transition state in the aqueous cleavage of the Hf-O bond of Hf(OH)3-OSi(OH)3 (a cluster model of a silicate of Hf) by acid hydrolysis with H3O⁺, 3 further explicit waters, etchant at 1 mol/L, hydrolysis; at this point: Hf-O breaks
functional: ωB97M-V/SMD//B3LYP-D4
Hf-O Wiberg bond order (bond to the leaving group): 0.14

third transition state in the aqueous cleavage of the Hf-O bond of Hf(OH)3-OSi(OH)3 (a cluster model of a silicate of Hf) by HCl, 3 further explicit waters, etchant at 1 mol/L, its parts already together, a path on which the metal first binds the new group; at this point: Hf-O breaks
functional: ωB97M-V/SMD//B3LYP-D4
Hf-O Wiberg bond order (bond to the leaving group): 0.13
intrinsic atomic orbital charge on the central Hf: 1.65 e
intrinsic atomic orbital charge on the leaving O: -0.89 e